formula & case & method & remark & result \\
\hline
non-crystalline Ga2O3 & O atom (bonded to 3 Ga; 2.98 Å from the defect) at an O vacancy (charge 0; the missing O was bonded to 3 Ga; nearest metals Ga at 1.3 Å, Ga at 1.8 Å, Ga at 1.9 Å, Ga at 3.2 Å and Ga at 3.4 Å) & r2SCAN & such values missed their lab check; a learned potential made the glass; includes a lasting rearrangement of the glass & C_Q(¹⁷O) 6.12 MHz; EFG tensor asymmetry 0.42 \\
reduced-density amorphous InGaZnO4 (ρ = 5.24 g cm⁻³) & O atom (bonded to 3 In and 1 Ga; 3.53 Å from the defect) at interstitial H (charge +1; as a hydroxyl; nearest metals Ga at 2.5 Å, Zn at 2.7 Å, In at 2.9 Å, Ga at 3.0 Å and In at 3.0 Å) & HSE06 on r²SCAN geometries & such values missed their lab check; a learned potential made the glass & C_Q(¹⁷O) -2.77 MHz \\
amorphous In-Ga oxide (In:Ga = 1:1) & O atom (bonded to 2 In and 1 Ga at 1.85 to 2.16 Å), defect-free, quenched sample 3 & LAK on r²SCAN geometries & such values missed their lab check; a learned potential made the glass & C_Q(¹⁷O) 3.70 MHz \\
a-In–Ga–Zn–O with cation ratio In:Ga:Zn = 4:2:3 & O atom (bonded to 2 In and 2 Zn; 3.61 Å from the defect) at interstitial H (charge -1; as H on metal; nearest metals Zn at 1.6 Å, In at 2.1 Å, In at 2.9 Å, In at 3.0 Å and In at 3.1 Å) & r2SCAN & such values missed their lab check; a learned potential made the glass; usually not the lowest form at this charge & C_Q(¹⁷O) 2.86 MHz; EFG tensor asymmetry 0.78 \\
amorphous InZnO_x (In/Zn = 1/1) & O atom (bonded to 3 In and 1 Zn; 2.62 Å from the defect) at interstitial H (charge -1; as H on metal; nearest metals Zn at 1.6 Å, Zn at 1.8 Å, In at 2.6 Å, In at 2.8 Å and Zn at 3.2 Å) & r2SCAN & such values missed their lab check; a learned potential made the glass; usually not the lowest form at this charge; includes a lasting rearrangement of the glass & C_Q(¹⁷O) -1.95 MHz; EFG tensor asymmetry 0.52 \\
a-In–Ga–Zn–O with cation ratio In:Ga:Zn = 2:3:1 & O atom (bonded to 3 Ga and 1 Zn at 1.85 to 2.22 Å), non-defective cell, melt-quench realization 1 & r2SCAN & such values missed their lab check; a learned potential made the glass & C_Q(¹⁷O) 3.34 MHz; EFG tensor asymmetry 0.72 \\
amorphous InZnO_x (In/Zn = 1/3) & O atom (bonded to 4 Zn; 3.04 Å from the defect) at interstitial H (charge -1; as H on metal; nearest metals Zn at 1.6 Å, Zn at 1.7 Å, Zn at 2.6 Å, Zn at 2.6 Å and Zn at 2.8 Å) & r2SCAN & such values missed their lab check; a learned potential made the glass; usually not the lowest form at this charge; includes a lasting rearrangement of the glass & C_Q(¹⁷O) -1.90 MHz; EFG tensor asymmetry 0.39 \\
amorphous GaZnO_x (Ga/Zn = 2/1) & O atom (bonded to 3 Ga and 1 Zn; 3.51 Å from the defect) at an O vacancy (charge +2; the missing O was bonded to 2 Ga and 2 Zn; nearest metals Ga at 1.8 Å, Zn at 2.3 Å, Zn at 2.6 Å, Ga at 2.6 Å and Zn at 3.0 Å) & r2SCAN & such values missed their lab check; a learned potential made the glass; includes a lasting rearrangement of the glass; the sign means little, as η is near 1 & C_Q(¹⁷O) 2.60 MHz; EFG tensor asymmetry 0.96 \\
amorphous In-Ga oxide (In:Ga = 3:1) & O atom (bonded to 4 In; 2.82 Å from the defect) at interstitial H (charge +1; as a hydroxyl; nearest metals In at 2.5 Å, In at 2.7 Å, In at 2.7 Å, In at 2.9 Å and In at 3.0 Å) & LAK on r²SCAN geometries & such values missed their lab check; a learned potential made the glass; includes a lasting rearrangement of the glass & C_Q(¹⁷O) 2.15 MHz \\
a-In–Ga–Zn–O with cation ratio In:Ga:Zn = 3:1:1 & O atom (bonded to 1 In, 1 Ga and 2 Zn at 1.94 to 2.15 Å), non-defective cell, melt-quench realization 1 & r2SCAN & such values missed their lab check; a learned potential made the glass & C_Q(¹⁷O) -3.01 MHz; EFG tensor asymmetry 0.67 \\
a-In–Ga–Zn–O with cation ratio In:Ga:Zn = 1:3:2 & O atom (bonded to 1 In, 1 Ga and 1 Zn at 1.84 to 2.13 Å), non-defective cell, melt-quench realization 1 & r2SCAN & such values missed their lab check; a learned potential made the glass & C_Q(¹⁷O) 3.40 MHz; EFG tensor asymmetry 0.85 \\
amorphous In-Ga-Zn oxide (In:Ga:Zn = 1:1:2) & O atom (bonded to 1 In and 3 Zn at 1.94 to 2.21 Å), defect-free, quenched sample 4 & LAK on r²SCAN geometries & such values missed their lab check; a learned potential made the glass & C_Q(¹⁷O) 1.57 MHz \\
a-In–Ga–Zn–O with cation ratio In:Ga:Zn = 2:1:1 & O atom (bonded to 2 In and 1 Ga at 1.85 to 2.18 Å), non-defective cell, melt-quench realization 5 & r²SCAN with semicore states & such values missed their lab check; a learned potential made the glass & C_Q(¹⁷O) 3.64 MHz \\
a-In–Ga–Zn–O with cation ratio In:Ga:Zn = 3:2:1 & O atom (bonded to 4 In; 3.18 Å from the defect) at interstitial H (charge +1; as a hydroxyl; nearest metals In at 2.4 Å, In at 2.6 Å, Ga at 2.6 Å, Ga at 2.6 Å and Zn at 2.7 Å) & LAK on r²SCAN geometries & such values missed their lab check; a learned potential made the glass; the sign means little, as η is near 1 & C_Q(¹⁷O) -1.95 MHz \\
amorphous In-Ga-Zn oxide (In:Ga:Zn = 5:1:6) & O atom (bonded to 2 In and 3 Zn; to 2 In and 2 Zn without the defect; 3.98 Å from the defect) at an O vacancy holding two H (charge +2; as one H on metal and a hydroxyl; the missing O was bonded to 1 In and 3 Zn; nearest metals Zn at 1.8 Å, In at 2.0 Å, Zn at 2.4 Å, Zn at 2.4 Å and In at 3.6 Å) & r2SCAN & such values missed their lab check; a learned potential made the glass; includes a lasting rearrangement of the glass & C_Q(¹⁷O) -2.88 MHz; EFG tensor asymmetry 0.88 \\
amorphous In-Ga oxide (In:Ga = 1:2) & O atom (bonded to 3 Ga; to 2 Ga without the defect; 3.29 Å from the defect) at an O vacancy (charge +2; the missing O was bonded to 2 In and 2 Ga; nearest metals In at 2.1 Å, Ga at 2.4 Å, Ga at 2.5 Å, In at 2.5 Å and Ga at 3.6 Å) & LAK on r²SCAN geometries & such values missed their lab check; a learned potential made the glass & C_Q(¹⁷O) 5.01 MHz \\
a-In–Ga–Zn–O with cation ratio In:Ga:Zn = 1:4:1 & O atom (neighbours Ga at 1.86 Å (which has 4 O), Ga at 1.88 Å (4 O), Zn at 1.99 Å (3 O); 2.93 Å from the defect) at an O vacancy holding one H (charge +1; as H on metal; the missing O was bonded to 1 In and 2 Ga; nearest metals Zn at 2.0 Å, In at 2.3 Å, Ga at 2.7 Å, Ga at 3.1 Å and Ga at 3.4 Å) & HSE06 on r²SCAN geometries & such values missed their lab check; a learned potential made the glass; includes a lasting rearrangement of the glass & C_Q(¹⁷O) 4.64 MHz; EFG tensor asymmetry 0.33 \\
a-In–Ga–Zn–O with cation ratio In:Ga:Zn = 5:1:3 & O atom (bonded to 3 In; 3.86 Å from the defect) at an O vacancy holding one H (charge +1; as H on metal; the missing O was bonded to 3 In and 1 Zn; nearest metals In at 2.0 Å, In at 2.4 Å, In at 2.5 Å, Zn at 2.9 Å and In at 3.4 Å) & HSE06 on r²SCAN geometries & such values missed their lab check; a learned potential made the glass; the structure isn't a minimum in HSE06 & C_Q(¹⁷O) 6.65 MHz \\
amorphous InGaO_x (In/Ga = 1/5) & O atom (bonded to 2 Ga; to 3 Ga without the defect; 2.01 Å from the defect) at an O vacancy (charge +2; the missing O was bonded to 4 Ga; nearest metals Ga at 2.2 Å, Ga at 2.2 Å, Ga at 2.5 Å, Ga at 2.7 Å and Ga at 3.5 Å) & LAK on r²SCAN geometries & such values missed their lab check; a learned potential made the glass & C_Q(¹⁷O) 5.29 MHz \\
amorphous In-Ga-Zn oxide (In:Ga:Zn = 2:2:1) & O atom (bonded to 2 In and 2 Ga at 1.88 to 2.43 Å), defect-free, quenched sample 3 & r²SCAN with semicore states & such values missed their lab check; a learned potential made the glass & C_Q(¹⁷O) 1.25 MHz \\
a-In–Ga–Zn–O with cation ratio In:Ga:Zn = 4:1:1 & O atom (bonded to 3 In and 1 Ga; 3.51 Å from the defect) at an O vacancy (charge +2; the missing O was bonded to 3 In and 1 Zn; nearest metals In at 2.3 Å, In at 2.4 Å, In at 2.4 Å, Zn at 2.7 Å and Ga at 3.6 Å) & HSE06 on r²SCAN geometries & such values missed their lab check; a learned potential made the glass; includes a lasting rearrangement of the glass; the sign means little, as η is near 1 & C_Q(¹⁷O) -2.16 MHz \\
amorphous InZnO_x (In/Zn = 5/1) & O atom (bonded to 3 In and 1 Zn at 2.01 to 2.28 Å), non-defective cell, melt-quench realization 1 & r2SCAN & such values missed their lab check; a learned potential made the glass & C_Q(¹⁷O) -3.20 MHz; EFG tensor asymmetry 0.61 \\
a-In–Ga–Zn–O with cation ratio In:Ga:Zn = 3:1:2 & O atom (bonded to 3 In and 1 Zn at 2.05 to 2.16 Å), non-defective cell, melt-quench realization 3 & LAK on r²SCAN geometries & such values missed their lab check; a learned potential made the glass & C_Q(¹⁷O) 2.46 MHz \\
amorphous In-Ga-Zn oxide (In:Ga:Zn = 2:1:3) & O atom (bonded to 1 In, 2 Ga and 1 Zn; 2.77 Å from the defect) at an O vacancy holding one H (charge +1; as H on metal; the missing O was bonded to 2 In and 1 Zn; nearest metals Zn at 1.8 Å, In at 2.0 Å, In at 2.3 Å, In at 3.3 Å and Zn at 3.5 Å) & HSE06 on r²SCAN geometries & such values missed their lab check; a learned potential made the glass & C_Q(¹⁷O) 4.31 MHz \\